compound; space group; case; method; remark; result
Ti2Pt2Cu2InAl; No. 115; neutral Ti_Al defect, 32-atom simulation cell; PBEsol; -; density of states within about 0.4 eV of the Fermi level 0.471 states/eV per atom
TaNbW2S8; P-6m2; -; HSE06+D3(BJ); -; density of states within about 0.4 eV of the Fermi level 0.300 states/eV per atom
HfZrSe2Te2; No. 156; neutral V_Hf defect (next to 6 Te), 48-atom simulation cell; HISS; doubtful: the cell, or its vacuum, may be too small for this result; density of states within about 0.4 eV of the Fermi level 0.141 states/eV per atom
RuPdAs; F-43m; -; r²SCAN+SOC; -; density of states within about 0.4 eV of the Fermi level 0.524 states/eV per atom
Ta4NbW11; No. 115; Hf_W defect (site 2 of 7), dopant: Hf, 9.09%; HSE06; -; density of states within about 0.4 eV of the Fermi level 0.531 states/eV per atom
La2CrAl3; No. 194; -; r²SCAN+rVV10; -; "density of states within about 0.4 eV of the Fermi level 0.592 states/eV per atom; spin polarisation near the Fermi level 7.51 %; largest spin moment on one atom 3.704 μB"
Hf3Cu; No. 123; -; r2SCAN; -; density of states within about 0.4 eV of the Fermi level 0.862 states/eV per atom
TiNi2Te3; P21/m; Zr substituting for Ti, 1 in 4; r²SCAN+rVV10+SOC; -; density of states within about 0.4 eV of the Fermi level 0.758 states/eV per atom